Calculations on CrMn<sub>2</sub>Ni in P4/mmm with PBEsol (remark: doubtful) yield a longitudinal speed of sound in a polycrystal of 5.909 km/s, a transverse speed of sound in a polycrystal of 3.131 km/s and an elastic Debye temperature of 463.8 K.
With HSEsol, we obtain for a neutral Ti self-interstitial (Ti<sub>i</sub>) in TiSn<sub>3</sub>S<sub>8</sub> in R-3m (24-atom cell) (remark: doubtful: a label or description may not fit the structure that was computed) a calculated gap between filled and empty levels of 0.000 eV.
Calculations on Zr2IrPtCu2Al2 in P-4m2 with r2SCAN+rVV10 yield a density of states within about 0.4 eV of the Fermi level of 0.464 states/eV per atom.
With AM05, we obtain for Ba on the La site (Ba<sub>La</sub>) in LaO<sub>2</sub> in Immm (1 in 10) (remark: doubtful: the moment doesn't fit the electron count, so bands are partly filled on this k-mesh) a net spin moment of the cell of 0.556 μB and a largest spin moment on one atom of 0.034 μB.
With r2SCAN, we obtain for a neutral Y-on-Al antisite in YAlN2 in P-4m2 (32-atom cell, from the pure elements) a defect formation energy of -0.79 eV.
With rev-vdW-DF2, we obtain for Rh on the Y site (Rh<sub>Y</sub>) in hexagonal Y<sub>2</sub>O<sub>3</sub> in P-3m1 (1 in 12) (remark: doubtful: it includes the strain energy of another functional's geometry) a substitution energy of 8.51 eV.
With HSE06, we obtain for CoNi<sub>2</sub>Si<sub>3</sub> in P4/mmm a calculated band gap of 0.00 eV.
With LDA, we obtain for RuCo<sub>2</sub>Ni in P4/mmm a density of states within about 0.4 eV of the Fermi level of 1.664 states/eV per atom, a spin polarisation near the Fermi level of -8.38 % and a largest spin moment on one atom of 1.203 μB.
Calculations on a (100)-oriented surface of beta-NiAs<sub>2</sub> (4.7 Å film) with r2SCAN yield a surface energy of 1.45 J/m².
With PBEsol, we obtain for the neutral Fe vacancy (V<sub>Fe</sub>) (site 3 of 6) in Fe<sub>14</sub>CoGe in Cmmm (32-atom cell, from the pure elements) a defect formation energy of 2.52 eV.
With r2SCAN+D3(BJ), we obtain for the neutral S vacancy (V<sub>S</sub>) (site 3 of 4) in ZrSn<sub>4</sub>S<sub>4</sub>Se<sub>6</sub> in P3m1 (45-atom cell) a calculated widest gap near the Fermi level of 0.814 eV and a calculated gap between filled and empty levels of 0.814 eV.
With PET-OMAD-S (machine-learned potential), we obtain for a (10-10)-oriented surface of Ti<sub>6</sub>Ga<sub>2</sub>As in P-62m (12.1 Å film) a surface energy of 2.03 J/m².
With HSE12s, we obtain for Cs2RuCl2Br4 in I4/mmm (remark: doubtful) a calculated widest gap near the Fermi level of 1.992 eV and a calculated gap between filled and empty levels of 1.992 eV.
With mBEEF, we obtain for a (100)-oriented surface of Fe<sub>2</sub>ZnAl in I-4m2 (7.2 Å film) a net moment of 1.26 μB per atom.
With MACE-MPA-0+D3(BJ) (machine-learned potential), we obtain for the neutral P vacancy (V<sub>P</sub>) (site 1 of 4) in InAlPSb in Cm (32-atom cell, from the pure elements) a defect formation energy of 1.60 eV.
Calculations on MgGa<sub>2</sub>Te<sub>4</sub> in C2 with PBEsol yield a mean electron mass of 0.33 electron masses.
Calculations on a (11-20)-oriented surface of CsKCd<sub>2</sub>P<sub>2</sub> in P-3m1 (6.6 Å film) with r2SCAN yield an electron affinity of 2.92 eV.
Calculations on a (010)-oriented surface of Bi<sub>2</sub>SSe<sub>2</sub> in Pnma (8.1 Å film) with vdW-DF2 yield an ionization potential of 5.90 eV.
With BEEF-vdW, we obtain for Lu on the Ba site (Lu<sub>Ba</sub>) in Ba<sub>2</sub>LaTaO<sub>6</sub> in R-3 (1 in 8) (remark: doubtful: it includes the strain energy of another functional's geometry) a substitution energy of 1.82 eV.
With PBEsol, we obtain for a (010)-oriented surface of Y<sub>6</sub>Rh<sub>5</sub>Cu in Cmmm (14.3 Å film) a surface energy of 1.36 J/m².
Calculations on the neutral Pt vacancy (V<sub>Pt</sub>) in Hf<sub>6</sub>PtSn in Pm-3 (32-atom cell, from the pure elements) with r2SCAN+SOC (remark: doubtful: it includes the strain energy of another functional's geometry) yield a defect formation energy of 5.44 eV.
Calculations on a (001)-oriented surface of orthorhombic CsAgCl<sub>2</sub> (5.5 Å film) with LDA yield a calculated smallest direct gap of 2.703 eV.
With PBEsol, we obtain for TaNb<sub>3</sub>As<sub>2</sub>P<sub>2</sub> in Cm a bulk modulus of 193 GPa.
Calculations on a (100)-oriented surface of Sc<sub>5</sub>Bi in Cmmm (6.7 Å film) with LDA (remark: doubtful: it includes the strain energy of another functional's geometry) yield a surface energy of 1.30 J/m².